First-principles data

compound & space group & case & functional & remark & result \\
\hline
one K atom on free-standing graphene with a four-atom hole (one C and its three neighbours) & - & where it lands, in a periodic sheet of 68 atoms & r2SCAN+rVV10 & - & E$_{vac}$ − E$_F$ on the atom's side 3.88 eV \\
the reaction NH2N* → NH2* + N* on Cu(111) & - & - & harmonic transition-state theory on optB88-vdW//rev-vdW-DF2 & the same calculation in rev-vdW-DF2 missed its lab check on barriers & log10(k$_1$/s⁻¹), forward step, T = 200 °C 0.1; log10(k$_1$/s⁻¹), forward step, T = 300 °C 2.3; log10(k$_1$/s⁻¹), forward step, T = 400 °C 3.8; 300 °C reverse rate constant per site at unit coverages, log10(k/s⁻¹) 2.9 \\
gaseous MgCl(SH)⁺ & - & doublet, cation of: chloro(sulfanyl)magnesium & ωB97X-D3(BJ) & - & harmonic vibrational wavenumber (mode 1 of 6, in increasing order) 49 cm⁻¹; harmonic vibrational wavenumber (mode 2 of 6, in increasing order) 53 cm⁻¹; harmonic vibrational wavenumber (mode 3 of 6, in increasing order) 247 cm⁻¹; harmonic vibrational wavenumber (mode 4 of 6, in increasing order) 545 cm⁻¹; harmonic vibrational wavenumber (mode 5 of 6, in increasing order) 591 cm⁻¹; harmonic vibrational wavenumber (mode 6 of 6, in increasing order) 2683 cm⁻¹ \\
Mo & Im$\bar{3}$m & interstitial oxygen atom (O$_{i}$), p(O$_2$) = 1 bar, compound formation neglected & PBEsol on rescaled r2SCAN geometries & the same calculation in r2SCAN missed its lab check on heats of solution & log10 of the equilibrium concentration of dissolved O in atoms per host atom at 800 °C -2.0 \\